DFT results

1. the reaction Ru(acac)(CO)* → Ru(CO)* + acac* on Ru(0001), acac: acetylacetonate: harmonic transition-state theory on rev-vdW-DF2 (remark: this method missed its lab check on barriers; DFT didn't follow the whole path) log10 of the forward rate constant in s⁻¹ at 200 °C 4.1, log10 of the forward rate constant in s⁻¹ at 300 °C 5.3, log10 of the forward rate constant in s⁻¹ at 400 °C 6.2, log10 of the reverse reaction rate per site in s⁻¹ at unit coverages and 300 °C 7.5
2. c-[C(CHCH<sub>3</sub>)CHCHCHCHCH]* + O* → c-[C(CHCH<sub>2</sub>)CHCHCHCHCH]* + OH* on Mo(111): harmonic transition-state theory on RPBE//rev-vdW-DF2 log10 k<sub>fwd</sub> (s⁻¹ per site, unit coverages) at 200 °C 7.9, log10 k<sub>fwd</sub> (s⁻¹ per site, unit coverages) at 300 °C 8.8, log10 k<sub>fwd</sub> (s⁻¹ per site, unit coverages) at 400 °C 9.5, log10 of the reverse reaction rate per site in s⁻¹ at unit coverages and 300 °C 9.6
3. hydrogen atom transfer from adsorbed 1,3-cyclohexadiene to the Rh(211) surface to leave the adsorbed CH<sub>2</sub>CHCHCHCHCH ring, chd: 1,3-cyclohexadiene: harmonic transition-state theory on RPBE//rev-vdW-DF2 log10 of the forward rate constant in s⁻¹ at 200 °C 7.6, log10 of the forward rate constant in s⁻¹ at 300 °C 8.5, log10 of the forward rate constant in s⁻¹ at 400 °C 9.1, log10 of the reverse reaction rate per site in s⁻¹ at unit coverages and 300 °C 6.9, log10 of the reaction probability per gas-surface collision at 300 °C 0.0
4. CH<sub>3</sub>C(O)NCH* + O* → CH<sub>3</sub>C(O)NC* + OH* on Ir(111): harmonic transition-state theory on rev-vdW-DF2 (remark: this method missed its lab check on barriers) log10 k<sub>fwd</sub> (s⁻¹ per site, unit coverages) at 200 °C -0.4, log10 k<sub>fwd</sub> (s⁻¹ per site, unit coverages) at 300 °C 2.1, log10 k<sub>fwd</sub> (s⁻¹ per site, unit coverages) at 400 °C 3.9, log10 of the reverse reaction rate per site in s⁻¹ at unit coverages and 300 °C 1.3